Simulation summary

Co2Ni3Cu2 (R3m), (11-20) surface, 6.2 Å film; PET-OMat-S (machine-learned potential); surface energy: 2.23 J/m^2
(0001) α-Rh2O3 surface, 4.6 Å thick layer; PET-MAD-S 1.6+D3(BJ) (machine-learned potential); surface energy: 1.88 J/m^2
(010) W2GeSi3 surface (Amm2, orthorhombic), 9.2 Å thick layer; r²SCAN; surface energy: 2.24 J/m^2
α-Ta2C (P-3m1), (10-10) surface, 5.4 Å film; MACE-MPA-0 (machine-learned potential); surface energy: 3.14 J/m^2
TiCuAl3 (P3m1), (11-20) surface, 4.2 Å film; PBE (remark: doubtful: it includes the strain energy of another functional's geometry); surface energy: 1.24 J/m^2
(100) LiAgSe surface (P21, monoclinic), 12.3 Å thick layer; PBE (remark: doubtful: it includes the strain energy of another functional's geometry); surface energy: 0.26 J/m^2
(100) LaPd2Ge2 surface (I4/mmm, tetragonal), 8.8 Å thick layer; PET-MAD-S 1.6 (machine-learned potential); surface energy: 1.24 J/m^2
(11-20) AgAl6 surface (R-3, rhombohedral), 7.5 Å thick layer; PBEsol; surface energy: 1.06 J/m^2